Calculated properties

In<sub>4</sub>GaAsSb<sub>4</sub> in #44 by PET-OMat-S (machine-learned potential) → volume 33.8 Å³/atom
Ta2VFeCo2 in C2/m by PET-OMat-S (machine-learned potential) → volume 13.2 Å³/atom
Hf<sub>2</sub>V<sub>3</sub>Ni in #166 by DFT (r2SCAN) → volume 15.5 Å³/atom
Sr<sub>2</sub>Ag in #58, at 4 GPa by r2SCAN+SOC → volume 37.0 Å³/atom